First-principles data

Calculations on the Au3In5Sn(010) surface [Imm2] (13.9 Å thick) with r2SCAN meta-GGA yield an average nearest-neighbor distance of 2.835 angstrom, an extent of the slab's atomic coordinates along the surface normal of 12.09 angstrom and a separation of the closest pair of atoms of 2.784 angstrom.
With WC, we obtain for the (100) surface of Rb2RuCl5Br [I4mm] (3.5 Å film) a total magnetic moment per atom of 0.2 μ_B/atom.
With DFT (PBEsol), we obtain for arsenic incorporated on the germanium sublattice (AsGe) in BaNi2Ge [P63/mmc] (site fraction 1/8) an electronic density of states near the Fermi level (within about 0.4 eV) of 0.708 states/eV per atom.
Calculations on LaAt3 [Cmcm] with DFT-LDA yield a lowest zone-center optical phonon frequency (negative if imaginary) of 37.25 cm⁻¹.